Calculated properties

Task: estimate the LDA result for the (100) surface of WMoSi4 [C2/m] (3.9 Å film).
Answer: work function 4.6 eV

Task: estimate the PBE result for the (100) surface of PdAuSn8 [C222] (9.9 Å film).
Answer: mean distance to the nearest neighbour 2.771 Å, distance between the film's outermost nuclei 8.991 Å and shortest distance between two atoms 2.711 Å

Q: What does HSE06@PBE give for a two-dimensional structure of Ga₆S₅Se (remark: doubtful)?
A: The ionization energy is 6.4 eV.

Task: estimate the HSE06@PBE result for the B1 yttrium nitride(110) surface (20.8 Å film) (remark: doubtful: the step to a band edge, which was taken from another method's bands, may not hold here).
Answer: ionization energy 3.6 eV

Task: estimate the HSE06@PBE result for the (001) surface of SnGe2O6 [C2/c] (10.6 Å film).
Answer: electron affinity 5.7 eV

Q: What does PBEsol give for the (100) face of TiSi (titanium monosilicide) [Cmmm] (5.4 Å film)?
A: The mean distance to the nearest neighbour is 2.631 Å, the distance between the film's outermost nuclei is 3.677 Å and the shortest distance between two atoms is 2.624 Å.

Q: What does r2SCAN give for the AgAl₂Cu(110) surface [P4mm] (6.0 Å film)?
A: The work function is 4.4 eV.

Q: What does HSE06 give for a two-dimensional structure of CuCl (copper(I) chloride) [P4₂/ncm] (2 layers)?
A: The electron affinity is 2.9 eV.